DFT results

ordered Mg0.25Zn0.75O (space group Pmm2, #25), +1.6% [100] uniaxial strain
functional: GGA-PBE
longest distance from Zn to its first shell of neighbours: 2.012 Å
mean transverse strain: -0.574 %

ZnAl (space group Cm), -0.5% biaxial strain in the (001) plane
functional: GGA-PBE
longest distance from Zn to its first shell of neighbours: 2.861 Å
strain normal to the (001) plane: 0.415 %

Cd2ZnS2Se (space group Imm2, #44), +1% [100] uniaxial strain
functional: GGA-PBEsol
longest distance from Zn to its first shell of neighbours: 2.462 Å
mean transverse strain: -0.342 %

Zn3S2Se (space group Cc), -0.8% uniaxial strain along [100]
functional: LDA
longest distance from Zn to its first shell of neighbours: 2.397 Å
mean transverse strain: 0.244 %